Calculations on the reaction Ru(tmm)(CO)3 → Ru(tmm)(CO)2* + CO (Ru(tmm)(CO)3 = tricarbonyl(trimethylenemethane)ruthenium) at a full inhibitor layer of CF3COOH (bound by CF3COOH + OH* → C2O2F3* + H2O; 3.4 per nm²), less one molecule per cell, on a-SiO2 with an OH site density of 4.1 sites/nm² (slab cell with a surface area of 1.45 nm²) with r2SCAN+rVV10 (remark: an unconfirmed saddle; one patch of a glass that a learned potential made; the slab has a lower form) yield a reacting Ru-O distance at the transition state of 2.84 Å and a reacting Ru-C distance at the transition state of 2.82 Å.